{"formula": "bixbyite indium sesquioxide", "sg": "Ia-3, no. 206", "case": "(Zn_In + H_i) complex, charge +1, spin 1/2, on the In site with 6 O at a mean 2.19 Å, about C1 symmetry, nucleus: O with 3 In at 2.16 to 2.27 Å, with the most spin", "xc": "HSE06", "¹⁷O A_iso [MHz]": -46.9, "¹⁷O dipolar hyperfine coupling T (A∥ = a_iso + 2T) [MHz]": -121, "eQV_zz/h at the ¹⁷O nucleus [MHz]": -13.0, "quadrupolar asymmetry parameter η_Q": 0.07, "site spin magnetisation (Voronoi-cell integration) [electrons]": 0.814, "s-projected spin magnetization within the atom's PAW sphere [electrons]": 0.012}
{"formula": "pristine Cu(111) after an uptake of 1.5 F atoms nm⁻²", "case": "recoil ejection of F from the surface, PKA: outermost F with 3 F–Cu bonds to the surface, E_PKA = 4.365 eV, direction: outward normal, cell: 0.66 nm², temperature: 0 K, one trajectory", "xc": "r²SCAN molecular dynamics", "remark": "may be off, as the trajectory didn't conserve energy well; the fragment may still share charge with the slab where its flight was stopped", "maximum restoring force on the F atom [eV/Å]": 2.17, "outward z-displacement of F at max. force [angstrom]": 0.62, "outgoing angle θ_out measured from the normal as the F gets clear of the surface [°]": 0, "kinetic energy of F parallel to the surface at the moment of escape [eV]": 0.00, "lattice kinetic energy as the departing F atom clears the slab [eV]": 0.12, "largest displacement of any substrate atom when the fluorine atom breaks free of the surface [angstrom]": 0.12}
{"formula": "amorphous WO3 with 4.1 OH/nm² (model of the native oxide on W)", "case": "reaction [C4H9S]* + MoO2Cl2 → Cl* + [C4H9S]MoO2Cl at a full inhibitor layer of butanethiol (bound by BuSH + OH* → C4H9S* + H2O; 4.1 per nm²), cell footprint 1.46 nm², gas pressure set to 10 Pa", "xc": "transition-state theory on rev-vdW-DF2//r²SCAN+rVV10", "remark": "not checked against measurements; from a constrained structure, not a true saddle; one patch of a glass that a learned potential made; with estimated vibrations", "Arrhenius activation energy for reaction from the adsorbed state (400 °C) [eV]": 1.62, "log k (base 10, k in s⁻¹) for the surface reaction from the adsorbed state at 400 °C": 1.1, "log k_b (base 10, backward reaction, s⁻¹) at 400 °C": 2.9, "decadic logarithm of the reaction probability per incident molecule at 400 °C": -12.5}
{"formula": "Mo(110), with half a layer of O in threefold hollows (2×1)", "case": "C atom (in C6H8Ru; bonded to 2 H and 2 C; one of 2 alike) of reacted (benzene)(1,3-cyclohexadiene)ruthenium (split into C6H8Ru (on Mo and O) and C6H6 (with no bond to the surface)), coverage 0.89 per nm²", "xc": "r²SCAN ΔSCF on r²SCAN+rVV10 geometries", "remark": "its lab check passed, but had no case like this; other products may be lower", "C 1s BE (vs. E_F, one-point calibration to experiment) [eV]": 284.78}
{"formula": "B-site Na substitutional in a freestanding hexagonal BN sheet", "xc": "HSE06", "remark": "may be a broken-symmetry spin state; such sites, shapes and spins missed their lab check", "spin magnetic moment per supercell, charge state +1 [μB]": 1}
{"formula": "CaSi (calcium monosilicide)", "sg": "Cmcm, no. 63", "case": "V_Si", "xc": "PBEsol + transition-state theory with r²SCAN vibrations", "remark": "the same calculation in r2SCAN missed its lab check on diffusion in compounds", "log10(D_defect,c / cm² s⁻¹) at 300 °C": -7.4}
{"formula": "Ru (ruthenium metal)", "sg": "P63/mmc, no. 194", "case": "B_Ru", "xc": "r2SCAN", "point-defect relaxation volume from a 216-site supercell calculation [Å3]": -3.3, "nearest defect atom–Ru distance [angstrom]": 2.20, "Δr(B), displacement of the defect atom from the site centre [angstrom]": 0.64, "Bader charge on the B point-defect atom [e]": -0.16}
{"formula": "amorphous InGaZnO4 (cooled at 3 K/ps)", "case": "O atom (bonded to 1 In, 1 Ga and 2 Zn; to 1 In, 1 Ga and 1 Zn without the defect; 2.59 Å from the defect) at interstitial H (charge -1; as H on metal; nearest metals Zn at 1.8 Å, In at 1.9 Å, Zn at 2.5 Å, In at 3.4 Å and Zn at 3.5 Å)", "xc": "LAK on r²SCAN geometries", "remark": "such values missed their lab check; a learned potential made the glass; usually not the lowest form at this charge; includes a lasting rearrangement of the glass", "NQCC C_Q for ¹⁷O [MHz]": 3.95}
{"formula": "H adatom layer on the Si-terminated (112) face of tetragonal-phase MoSi2", "case": "slab cell with a surface area of 1.24 nm²", "xc": "r²SCAN+rVV10//rev-vdW-DF2", "remark": "not checked against measurements; the surface itself rearranges; at best metastable in rev-vdW-DF2; may be far too high, as forms that rebuild the surface were set aside", "mean energy of formation per adsorbate from H2(g) at 23.4 per nm² [eV]": -0.02}
{"formula": "a free-standing (001) film of 6 cation layers cut from monoclinic (P21/c) HfO2", "case": "with 1 NH3 taken up on each face per 26 Å² cell", "xc": "r²SCAN+rVV10", "remark": "not checked against measurements; sensitive to the arrangement of H", "ECoN in cation layer 1 (numbered from the side with the higher vacuum level)": 6.2, "ECoN in cation layer 2 (numbered from the side with the higher vacuum level)": 6.7, "ECoN in cation layer 3 (numbered from the side with the higher vacuum level)": 6.8, "ECoN in cation layer 4 (numbered from the side with the higher vacuum level)": 6.8, "ECoN in cation layer 5 (numbered from the side with the higher vacuum level)": 6.7, "ECoN in cation layer 6 (numbered from the side with the higher vacuum level)": 6.1}
{"formula": "W(C2H4)Br4* → WBr4* + C2H4* on W(110)", "xc": "harmonic transition-state theory on RPBE//rev-vdW-DF2", "remark": "only an estimate, as no saddle converged; a reactant or product has no intact minimum", "lg(k_rev/s⁻¹) at 300 °C, site-normalised, unit coverages": 4.0}
{"formula": "Al(CH3)ClF* → Al(CH3)Cl* + F* step on the Al-terminated γ-TiAl(110) slab", "xc": "RPBE//rev-vdW-DF2", "activation energy from the adsorbed reactant [eV]": 0.54, "apparent activation barrier, referenced to the gas-phase reactant [eV]": -0.58}
{"formula": "the gas-phase dissociative ionization e⁻ + MgCl(NHMe) → Mg(NHMe) + Cl⁺ + 2 e⁻", "xc": "ωB97M-V//ωB97X-D3(BJ)", "remark": "not checked against measurements", "thermochemical reaction threshold ΔE(0 K) [eV]": 17.91}
{"formula": "amorphous In-Ga mixed oxide with a molar In-to-Ga ratio of 1:2", "case": "O atom (bonded to 2 In and 2 Ga; 2.32 Å from the defect) at an O vacancy (charge 0; the missing O was bonded to 2 In and 1 Ga; nearest metals Ga at 1.6 Å, In at 1.9 Å, In at 2.4 Å, Ga at 3.0 Å and Ga at 3.4 Å)", "xc": "HSE06 on r²SCAN geometries", "remark": "such values missed their lab check; a learned potential made the glass", "NQCC C_Q for ¹⁷O [MHz]": 3.53}
{"formula": "(001)-oriented SrTiO3/BaTiO3 perovskite superlattice", "case": "1 and 1 cation planes in turn, stress-free, space group Cm, pseudocubic axes a ≤ b, single domain at 0 K and fixed strain", "xc": "PBEsol", "remark": "the same calculation in r2SCAN+rVV10 missed its lab check; functionals disagree over twofold along one direction; the cell is polar, so this may be a frozen ferroelectric's response; omits the quantum motion that keeps real SrTiO3 non-polar", "⟨ε_s⟩": 113, "total (electronic + ionic) out-of-plane dielectric constant": 129, "ε_s along a": 105, "static relative permittivity along the b axis": 105, "c-axis static dielectric constant": 129}
{"formula": "(Ca, Hf)-codoped w-GaN with Ca on 8.33% and Hf on 8.33% of cation sites", "case": "zero stress, one Ga40Ca4Hf4N48 special quasirandom structure (SQS)", "xc": "r2SCAN", "remark": "not checked against measurements", "ε_⊥^S (static, E ⊥ c)": 10.37, "static dielectric constant parallel to c at constant strain, ε_∥^S": 12.35}